| formula | symmetry | system | theory | result | experiment |
|---|---|---|---|---|---|
| NS | P2₁/c, No. 14 | pressure: 1.5 GPa | HSE06+D3 | ρ 2.362 g/cm3; average nearest-neighbor distance 1.622 Å; shortest S–X distance (X in the first shell) 1.622 Å; largest S–ligand distance in the first coordination shell 1.627 Å; relative volume change -11.11 % | NS (monoclinic, P21/c) at ambient pressure: density 2.24 g/cm³ (291 K) |
| MgTe | F4̄3m, No. 216 | +2% [110] uniaxial strain, lateral dimensions fixed | DFT-r2SCAN | strain energy 2.457 meV atom⁻¹; uniaxial normal stress (compression negative) 1.160 GPa | - |